Compound & Symmetry & Case & Theory & Remark & Result \\
\hline
carborundum & P6₃mc & He occupying an interstitial site at a (4,2)-type single Shockley fault lying in the (0001) plane, polytype 6H, Zhdanov numbers along the outward normal of the Si face, net charge 0 & PBEsol on r2SCAN geometries & not checked against measurements & guest–fault segregation energy, lowest site near the fault centre, negative if bound 0.000 eV \\
CH₃CH₂OH* dissociation to CH₃CHOH* + H* on PF₃/Rh(111) with 3.0 PF₃ species/nm² & - & lateral cell area: 1.01 nm² & r2SCAN+rVV10//rev-vdW-DF2 & the same calculation in rev-vdW-DF2 missed its lab check on clean surfaces' barriers; any barrier to entering the layer is left out; the slab's lower magnetic state isn't used & transition-state level on the energy profile, with the gas-phase reactant as zero -0.45 eV \\